Simulation summary

Calculations on an adlayer of atomic Cu on Al/Cu-terminated θ-CuAl2(101) (cell cross-section 1.41 nm^2) with rev-vdW-DF2 (remark: not checked against measurements; the surface itself rearranges) yield an adsorbate formation energy averaged over the layer, 6.4 nm⁻², taking Cu(s) as the zero of energy for Cu of -0.12 eV and an adsorbate formation energy averaged over the layer, 23.4 nm⁻², taking Cu(s) as the zero of energy for Cu of 0.07 eV.

With optB88-vdW//rev-vdW-DF2, we obtain for an adlayer of atomic O on Al-terminated D023-ZrAl3(110) (1.47 nm² cell) (remark: not checked against measurements) an adlayer formation energy per adsorbate at 0.7/nm², with gas-phase O2 as the reference state of -4.43 eV.

Calculations on rhodium (100) substrate carrying an adsorbed layer of atomic aluminum (cell cross-section 1.16 nm^2) with rev-vdW-DF2 (remark: not checked against measurements) yield an adsorbate formation energy averaged over the layer, 12.0 nm⁻², taking Al(s) as the zero of energy for Al of -1.51 eV and an adsorbate formation energy averaged over the layer, 13.8 nm⁻², taking Al(s) as the zero of energy for Al of -1.39 eV.

Calculations on an adlayer of atomic Ni on Al-terminated NiAl(100) (1.0 nm² cell) with r2SCAN+rVV10//rev-vdW-DF2 (remark: not checked against measurements; may include the slab's own magnetism; the program warned about an electronic state) yield an adsorbate formation energy averaged over the layer, 4.0 nm⁻², taking Ni(s) as the zero of energy for Ni of -0.26 eV, an adsorbate formation energy averaged over the layer, 6.0 nm⁻², taking Ni(s) as the zero of energy for Ni of -0.23 eV, an adsorbate formation energy averaged over the layer, 8.0 nm⁻², taking Ni(s) as the zero of energy for Ni of -0.20 eV and an adsorbate formation energy averaged over the layer, 20.1 nm⁻², taking Ni(s) as the zero of energy for Ni of 0.03 eV.